First-principles data

We ran ωB97X-D3(BJ) on the vapor-phase reaction Cp₂WH₂ + SiCl<sub>4</sub> ⟶ Cp₂W(H)Cl + SiHCl<sub>3</sub> and found that its interatomic distance R(W-Cl) of the newly created bond in the first product is 2.45 Å, its W–Cl Mayer bond order in the first product (new bond) is 0.83, its Hirshfeld partial charge on the W atom of the first product is 0.27 e, its Si-H distance (new bond, second product) is 1.47 Å, its Mayer bond order of the new Si-H bond in the second product is 0.94 and its Si Hirshfeld charge (product 2) is 0.35 e.

We ran ωB97X-D3(BJ) on the reactant complex of the gas-phase protolysis WCl2F3 + HF → WClF4 + HCl (doublet) and found that its W-Cl bond length (bond that breaks during the reaction) is 2.34 Å, its Mayer bond order of the W–Cl bond broken in the reaction is 0.97, its H-F bond length (bond that breaks during the reaction) is 0.95 Å, its Mayer bond order of the H–F bond broken in the reaction is 0.89, its r(W–F) for the bond made in the reaction is 2.34 Å and its tungsten-fluorine bond order from Mayer analysis for the bond that the reaction forms is 0.23.